Simulation summary

KHfO(AsO<sub>4</sub>) (C2/c, No. 15) by r²SCAN → quadrupole coupling size (Hf) 4681 MHz, highest NQR line (Hf) 982 MHz, field gradient Vzz (As) -1.52 ×10²¹ V/m², field gradient's asymmetry (As) 0.39, quadrupole coupling size (As) 11.4 MHz, highest NQR line (As) 5.84 MHz
Sc<sub>3</sub>Ru<sub>2</sub>PdIn<sub>3</sub> (P-62m, No. 189) by r²SCAN → quadrupole coupling size (Ru) 64.0 MHz, highest NQR line (Ru) 19.2 MHz, field gradient Vzz (Pd) 5.92 ×10²¹ V/m², field gradient's asymmetry (Pd) 0.00, quadrupole coupling size (Pd) 94.5 MHz, highest NQR line (Pd) 28.4 MHz
RbKAs<sub>2</sub>P (Fmmm, No. 69) by r2SCAN+rVV10 → quadrupole coupling size (K) 1.65 MHz, highest NQR line (K) 0.824 MHz, field gradient Vzz (As) -19.6 ×10²¹ V/m², field gradient's asymmetry (As) 0.65, quadrupole coupling size (As) 147 MHz, highest NQR line (As) 78.5 MHz
Mn2Co2NiRhGa2 (P-4m2) by r²SCAN → quadrupole coupling size (Ni) 0.482 MHz, highest NQR line (Ni) 0.241 MHz, field gradient Vzz (Rh) -0.31 ×10²¹ V/m², field gradient's asymmetry (Rh) 0.00, field gradient Vzz (Ga) 1.85 ×10²¹ V/m², field gradient's asymmetry (Ga) 0.77